DFT results

compound & space group & system & theory & remark & result \\
\hline
Co2 Fe3 Ni1 & P4/mmm & - & r²SCAN & doubtful: the average over energy may be far from the value at the Fermi level itself, and can even change the other way & density of states within about 0.2 eV of the Fermi energy 0.776 states/eV per atom; spin polarization P close to the Fermi level -66.38 % \\
Ge1 Ni1 Si1 Ti1 & Pmn2$_1$ & - & DFT-LDA & - & density of states within about 0.2 eV of the Fermi energy 0.328 states/eV per atom \\
Sc1 V1 Zn2 & P4/mmm & +3.6% shear strain between [100] and [001] & DFT-LDA & - & density of states within about 0.2 eV of the Fermi energy 1.071 states/eV per atom; average electron speed at the Fermi level 1.851 10⁵ m/s; spin polarization P close to the Fermi level 6.72 %; maximum atom-resolved spin moment 0.840 Bohr magnetons \\
Li6CdZn & R-3m & - & DFT-LDA & - & density of states within about 0.2 eV of the Fermi energy 0.440 states/eV per atom \\
C1 Hf1 & Fm$\bar{3}$m & on the lattice of TaC & RPBE & - & density of states within about 0.2 eV of the Fermi energy 0.136 states/eV per atom \\
Co1 Fe7 & P2/m & -1% uniaxial strain along [010] & GGA-PBEsol & - & density of states within about 0.2 eV of the Fermi energy 0.901 states/eV per atom; spin polarization P close to the Fermi level 25.75 %; maximum atom-resolved spin moment 2.356 Bohr magnetons; ΔE vs. the undeformed cell 0.896 meV per atom; uniaxial stress (+ tensile, − compressive) -2.473 GPa \\
Cr1 Ga2 Sc1 & P4/mmm & - & GGA-PBEsol & not the ground state & density of states within about 0.2 eV of the Fermi energy 0.685 states/eV per atom; average electron speed at the Fermi level 3.187 10⁵ m/s; spin polarization P close to the Fermi level 18.33 %; maximum atom-resolved spin moment 2.371 Bohr magnetons \\
Ni1 W1 & P4/mmm & -1.2% biaxial strain in the (001) plane & GGA-PBE & doubtful: the average over energy may be far from the value at the Fermi level itself, and can even change the other way & density of states within about 0.2 eV of the Fermi energy 0.973 states/eV per atom \\
O6 Sn1 Sr2 Ta1 & C2/m & - & r2SCAN+rVV10 & - & density of states within about 0.2 eV of the Fermi energy 0.210 states/eV per atom \\
As3 Cu1 Mg4 & P$\bar{6}$m2 & at 2 GPa & r²SCAN & - & density of states within about 0.2 eV of the Fermi energy 0.099 states/eV per atom \\
Au1 Ni1 Pd1 Sn1 & P3m1 & - & revPBE & doubtful & density of states within about 0.2 eV of the Fermi energy 0.643 states/eV per atom \\
C2 Ge2 Nb1 Si3 & Amm2 & at 10 GPa & MS2 & - & density of states within about 0.2 eV of the Fermi energy 0.290 states/eV per atom \\
Se2 V1 & P$\bar{3}$m1 & - & MS2 & not the ground state & density of states within about 0.2 eV of the Fermi energy 0.425 states/eV per atom; average electron speed at the Fermi level 2.993 10⁵ m/s; spin polarization P close to the Fermi level 36.30 %; maximum atom-resolved spin moment 1.080 Bohr magnetons \\
O6 Ru1 Sr2 Ti1 & P4/mmm & - & GGA-PBEsol & - & density of states within about 0.2 eV of the Fermi energy 0.362 states/eV per atom; spin polarization P close to the Fermi level 16.57 %; maximum atom-resolved spin moment 0.367 Bohr magnetons \\
Nb1 Pt3 & Pm$\bar{3}$m & - & r²SCAN & - & density of states within about 0.2 eV of the Fermi energy 1.292 states/eV per atom; average electron speed at the Fermi level 2.613 10⁵ m/s; Hill-averaged shear modulus G$_H$ 77.55 GPa; Young's modulus (Voigt–Reuss–Hill average) 212.2 GPa; elastic tensor component C$_{11}$ 362.1 GPa; elastic tensor component C$_{12}$ 222.1 GPa \\
ScN & Fm-3m & - & GGA-PBE & - & density of states within about 0.2 eV of the Fermi energy 0.026 states/eV per atom \\
Cr1 Cu1 O4 & - & 2D sheet & WC & - & density of states within about 0.2 eV of the Fermi energy 0.429 states/eV per atom; spin polarization P close to the Fermi level 30.57 % \\
Nb1 O4 Ti1 & I$\bar{4}$m2 & - & DFT-LDA & - & density of states within about 0.2 eV of the Fermi energy 0.638 states/eV per atom \\
Co2 Ir1 & P$\bar{3}$m1 & +2.4% uniaxial strain along [0001], other dimensions held & DFT-LDA & not the ground state & density of states within about 0.2 eV of the Fermi energy 1.422 states/eV per atom; average electron speed at the Fermi level 3.032 10⁵ m/s; spin polarization P close to the Fermi level -11.13 %; maximum atom-resolved spin moment 1.456 Bohr magnetons; ΔE vs. the undeformed cell 10.02 meV per atom; uniaxial stress (+ tensile, − compressive) 11.40 GPa \\
Al1 Ru5 Ta2 Ti2 & Amm2 & - & GGA-PBEsol & doubtful & density of states within about 0.2 eV of the Fermi energy 0.344 states/eV per atom \\
Ni1 Si2 & Fm$\bar{3}$m & +2% biaxial strain in the (001) plane & MS2 & - & density of states within about 0.2 eV of the Fermi energy 0.292 states/eV per atom; average electron speed at the Fermi level 6.361 10⁵ m/s \\
Co2 Ni1 Si6 & I4/mmm & -1% uniaxial strain along [110] & WC & - & density of states within about 0.2 eV of the Fermi energy 0.255 states/eV per atom \\
RuB2 & Pmmn & -1.6% uniaxial strain along [100] & GGA-PBEsol & - & density of states within about 0.2 eV of the Fermi energy 0.198 states/eV per atom; ΔE vs. the undeformed cell 2.809 meV per atom; uniaxial stress (+ tensile, − compressive) -6.708 GPa \\
Bi1 Cu1 S2 & P3m1 & - & r²SCAN & - & density of states within about 0.2 eV of the Fermi energy 0.533 states/eV per atom \\
Cu2SnPd & P-6m2 & on the lattice of Cu2SnBi & GGA-PBE & - & density of states within about 0.2 eV of the Fermi energy 0.504 states/eV per atom; Drude plasma energy ħω_p averaged over directions 5.992 eV; intraband plasma frequency ω$_p$ (E ∥ ab) 6.095 eV; ω$_p$ ∥ c 5.781 eV; direction-averaged resistivity scaling figure of merit (ρ$_{0λ}$) 10.49 10⁻¹⁶ Ω m²; bulk resistivity × MFP, basal plane 10.04 10⁻¹⁶ Ω m² \\
Al3 As3 In2 N2 & R3m & at 2 GPa & r²SCAN & - & density of states within about 0.2 eV of the Fermi energy 0.065 states/eV per atom \\
Au1 Cu1 In1 & Imma & - & SCAN & - & density of states within about 0.2 eV of the Fermi energy 0.297 states/eV per atom \\
antiperovskite Co$_3$SnC & - & -2.4% biaxial strain in the (001) plane & DFT-LDA & - & density of states within about 0.2 eV of the Fermi energy 0.988 states/eV per atom; spin polarization P close to the Fermi level 7.27 %; maximum atom-resolved spin moment 0.391 Bohr magnetons \\
Cu1 O1 & Cmce & -1.2% biaxial strain in the (001) plane & rev-vdW-DF2 & - & density of states within about 0.2 eV of the Fermi energy 0.782 states/eV per atom; ΔE vs. the undeformed cell 1.933 meV per atom; ⟨σ$_∥$⟩ (tension positive) -2.252 GPa \\
Rb4CuBiBr3 & P-6m2 & - & r2SCAN+rVV10 & - & density of states within about 0.2 eV of the Fermi energy 0.295 states/eV per atom \\
Bi1 Ca1 Mn2 Sb1 & P3m1 & - & optB88-vdW & doubtful & density of states within about 0.2 eV of the Fermi energy 0.320 states/eV per atom \\
B4 W1 & Immm & +1.5% biaxial strain in the (001) plane, other dimensions held & GGA-PBE & - & density of states within about 0.2 eV of the Fermi energy 0.087 states/eV per atom \\